DFT results

SiHF3(ads) on Mo(111)
functional: r2SCAN+rVV10//rev-vdW-DF2
remark: the same calculation in rev-vdW-DF2 missed its lab check; some starts fell apart, so it may be short-lived
adsorption energy, with more negative values meaning stronger binding: -0.50 eV
formation energy relative to HF(g), SiH4(g) and H2(g): -4.65 eV

GaEt3 adsorbed on Si(111), with one CH3 on each top Si atom, non-dissociative adsorption, θ = 0.87 nm⁻²
functional: RPBE-D3//r2SCAN+rVV10
remark: not checked against measurements
E_ad (negative values indicate attraction to the surface): -0.55 eV

trisilylamine adsorbed on amorphous InGaZnO4 with 6.9 OH per nm², coverage 0.86 per nm², intact
functional: ωB97M-V//r2SCAN+rVV10
remark: not checked against measurements; one small patch, and a learned potential made the glass; the surface is metastable, as it has a lower form; at best metastable, as a reacted form is lower in r2SCAN+rVV10
E_ad (negative values indicate attraction to the surface): -0.90 eV

NH3/α-cristobalite SiO2(101) with 4.9 Si–H nm⁻², non-dissociative adsorption, θ = 0.61 nm⁻²
functional: RPA+rSE@PBEsol//r2SCAN+rVV10
remark: not checked against measurements
E_ad (negative values indicate attraction to the surface): -0.23 eV

Hf(NEtMe)4 adsorbed on amorphous Al2O3 with 7.2 F per nm², non-dissociative adsorption, θ = 0.45 nm⁻²
functional: r2SCAN+rVV10
remark: not checked against measurements; one small patch, and a learned potential made the glass; the surface is metastable, as it has a lower form; a bond of the surface opens
E_ad (negative values indicate attraction to the surface): -2.79 eV

Al(CH3)Cl2(ads) on Ru(0001)
functional: RPBE//rev-vdW-DF2
remark: the same calculation in rev-vdW-DF2 missed its lab check; a bond is so stretched that an adsorbate may be little more than its pieces; some starts fell apart, so it may be short-lived
adsorption energy, with more negative values meaning stronger binding: -1.01 eV
reaction energy to form it from solid aluminum and gaseous CH4, HCl and H2: -2.43 eV

trisilylamine adsorbed on a free monolayer of MoS2, with one top S in 16 missing, non-dissociative adsorption, θ = 0.72 nm⁻²
functional: r2SCAN+rVV10
remark: not checked against measurements
E_ad (negative values indicate attraction to the surface): -0.50 eV

HMe-amd adsorbed on Ru/Si-terminated CsCl-type RuSi(110), HMe-amd: N,N'-dimethylacetamidine
functional: RPBE//rev-vdW-DF2
remark: the same calculation in rev-vdW-DF2 missed its lab check
adsorption energy, with more negative values meaning stronger binding: -0.16 eV
formation energy relative to CH4(g), NH3(g) and H2(g): 5.16 eV

ZnEt2 adsorbed on hydroxylated monoclinic HfO2(-111), with 2.3 terminal OH and 2.3 bridging OH per nm², non-dissociative adsorption, θ = 0.76 nm⁻²
functional: RPA+rSE@PBEsol//r2SCAN+rVV10
remark: not checked against measurements
E_ad (negative values indicate attraction to the surface): -1.60 eV

SiCl3OH adsorbed on the Si-terminated Mo3Si(110) surface
functional: r2SCAN+rVV10//rev-vdW-DF2
remark: the same calculation in rev-vdW-DF2 missed its lab check
adsorption energy, with more negative values meaning stronger binding: -0.66 eV
E_f (vs. H2O(g), SiH4(g), HCl(g), H2(g)): -4.14 eV

Co(CO)3(NO) on the bare RuAl(110) surface, non-dissociative adsorption, θ = 1.00 nm⁻²
functional: r2SCAN+rVV10
remark: this method missed its lab check; at best metastable, as a reacted form is lower in r2SCAN+rVV10
E_ad (negative values indicate attraction to the surface): -4.09 eV

ZnCl2 adsorbed on hydroxylated wurtzite ZnO(10-10), with 3.0 terminal OH, 3.0 bridging OH and 3.0 H2O per nm², coverage 0.75 per nm², intact
functional: rev-vdW-DF2//r2SCAN+rVV10
remark: not checked against measurements; a bond of the surface opens
E_ad (negative values indicate attraction to the surface): -1.70 eV

CF2 adsorbed on fluorinated rutile TiO2(110), with 5.2 terminal F and 5.2 bridging F per nm², coverage 0.87 per nm², intact
functional: ωB97M-V//r2SCAN+rVV10
remark: not checked against measurements; depends on the slab's thickness; the surface is metastable, as it has a lower form; at best metastable, as a reacted form is lower in r2SCAN+rVV10
E_ad (negative values indicate attraction to the surface): -0.09 eV

Sn(NMe2)4 adsorbed on bare cubic TaN(100), distorted, non-dissociative adsorption, θ = 0.65 nm⁻²
functional: rev-vdW-DF2
remark: the same calculation in r2SCAN+rVV10 missed its lab check; the thin slab distorts; the surface is metastable, as it has a lower form; at best metastable, as a reacted form is lower in r2SCAN+rVV10
E_ad (negative values indicate attraction to the surface): -3.03 eV

NbF5 adsorbed on the Si-terminated NbSi2(10-12) surface
functional: optB88-vdW//rev-vdW-DF2
remark: the same calculation in rev-vdW-DF2 missed its lab check
adsorption energy, with more negative values meaning stronger binding: -0.78 eV
formation energy referenced to solid Nb and gas-phase HF and H2: -5.87 eV

AlI3 adsorbed on Al-terminated θ-CuAl2(001) precovered with 3.8 (Cp) per nm², 1.83 nm² cell
functional: r2SCAN+rVV10//rev-vdW-DF2
remark: the same calculation in rev-vdW-DF2 missed its lab check on clean surfaces; the surface itself rearranges; the search may have missed a lower arrangement of the layer
adsorption energy, with more negative values meaning stronger binding: -1.56 eV

atomic Cl adsorbed on β-Si3N4(0001) with 6.0 Cl and 6.0 NH per nm², coverage of 0.67 nm⁻²
functional: HSE06-D3//r2SCAN+rVV10
remark: not checked against measurements
E_ad (negative values indicate attraction to the surface): -0.27 eV
ΔE_ads relative to ½ Cl2(g): 1.04 eV

SiH2Cl2 on the bare GaN(10-10) surface, non-dissociative adsorption, θ = 1.01 nm⁻²
functional: rev-vdW-DF2//r2SCAN+rVV10
remark: not checked against measurements; at best metastable, as a reacted form is lower in r2SCAN+rVV10
E_ad (negative values indicate attraction to the surface): -0.61 eV

HNEtMe adsorbed on bare Ir(111), non-dissociative adsorption, θ = 0.98 nm⁻²
functional: rev-vdW-DF2
remark: the same calculation in r2SCAN+rVV10 missed its lab check
E_ad (negative values indicate attraction to the surface): -1.51 eV

Al(C2H5)3 adsorbed on Al/Ni-terminated NiAl(110) precovered with 2.1 CH2CHCH2 per nm², 0.94 nm² cell
functional: r2SCAN+rVV10//rev-vdW-DF2
remark: the same calculation in rev-vdW-DF2 missed its lab check on clean surfaces
adsorption energy, with more negative values meaning stronger binding: -1.18 eV
ΔΔE_ads vs. clean surface (positive = weaker binding): 0.20 eV

butanal adsorbed on amorphous Si2N2O with 1.7 NH2, 3.4 OH and 3.4 NH per nm², coverage 0.85 per nm², intact
functional: rev-vdW-DF2//r2SCAN+rVV10
remark: not checked against measurements; one small patch, and a learned potential made the glass; the surface is metastable, as it has a lower form
E_ad (negative values indicate attraction to the surface): -1.21 eV

CH3Cl on N/Ti-terminated TiN(100)
functional: optB88-vdW//rev-vdW-DF2
remark: the same calculation in rev-vdW-DF2 missed its lab check
adsorption energy, with more negative values meaning stronger binding: -0.53 eV
formation energy relative to CH4(g), HCl(g) and H2(g): 0.29 eV

Al(CH3CH(CH2)CH3)F2 adsorbed on Al/Ir-terminated IrAl(110)
functional: r2SCAN+rVV10//rev-vdW-DF2
remark: the same calculation in rev-vdW-DF2 missed its lab check
adsorption energy, with more negative values meaning stronger binding: -2.49 eV
reaction energy to form it from solid aluminum and gaseous CH4, HF and H2: -2.32 eV

CH3CCH adsorbed on Si-terminated TaSi2(10-12)
functional: rev-vdW-DF2
remark: this method missed its lab check
adsorption energy, with more negative values meaning stronger binding: -2.51 eV
ΔE_form (ref. CH4(g) and H2(g)): 2.33 eV

H2S adsorbed on W(110)-(2×1)-O with 0.5 ML O in threefold hollows, non-dissociative adsorption, θ = 0.88 nm⁻²
functional: RPBE
remark: not checked against measurements; at best metastable, as a reacted form is lower in r2SCAN+rVV10
E_ad (negative values indicate attraction to the surface): -0.13 eV

Se(SiMe3)2 adsorbed on bare Cu(111), coverage 0.67 per nm², intact
functional: vdW-DF2
remark: the same calculation in r2SCAN+rVV10 missed its lab check; at best metastable, as a reacted form is lower in r2SCAN+rVV10
E_ad (negative values indicate attraction to the surface): -0.74 eV

SiF3I on Si-terminated RhSi(011) (MnP prototype, axes b < a < c)
functional: optB88-vdW//rev-vdW-DF2
remark: the same calculation in rev-vdW-DF2 missed its lab check
adsorption energy, with more negative values meaning stronger binding: -0.52 eV
E_f (vs. HF(g), SiH4(g), HI(g), H2(g)): -5.12 eV

Hacac(ads) on Co(0001), Hacac: acetylacetone (enol)
functional: r2SCAN+rVV10//rev-vdW-DF2
remark: the same calculation in rev-vdW-DF2 missed its lab check
adsorption energy, with more negative values meaning stronger binding: -1.33 eV
formation energy relative to CH4(g), H2O(g) and H2(g): 4.69 eV

Al(CH2CHCH2)(CH3)2 on Al/Co-terminated CoAl(110)
functional: optB88-vdW//rev-vdW-DF2
remark: the same calculation in rev-vdW-DF2 missed its lab check; a bond is so stretched that an adsorbate may be little more than its pieces; some starts fell apart, so it may be short-lived
adsorption energy, with more negative values meaning stronger binding: -2.57 eV
formation energy referenced to solid Al and gas-phase CH4 and H2: 1.82 eV

SiH3OC(CH3)(CHC(CH3)(O)) on the (111) surface of rhodium
functional: rev-vdW-DF2
remark: this method missed its lab check; a lower, chelated state may have been missed; some starts fell apart, so it may be short-lived
adsorption energy, with more negative values meaning stronger binding: -1.84 eV
E_f (vs. CH4(g), H2O(g), SiH4(g), H2(g)): 3.31 eV

HMe-amd adsorbed on Ni/Si-terminated NiSi(111), HMe-amd: N,N'-dimethylacetamidine
functional: r2SCAN+rVV10//rev-vdW-DF2
remark: the same calculation in rev-vdW-DF2 missed its lab check
adsorption energy, with more negative values meaning stronger binding: -2.82 eV
formation energy relative to CH4(g), NH3(g) and H2(g): 2.33 eV

WO2/t-WSi2(112) (Si-terminated)
functional: optB88-vdW//rev-vdW-DF2
remark: the same calculation in rev-vdW-DF2 missed its lab check; the surface itself rearranges
adsorption energy, with more negative values meaning stronger binding: -5.79 eV
formation energy referenced to solid W and gas-phase H2O and H2: -1.78 eV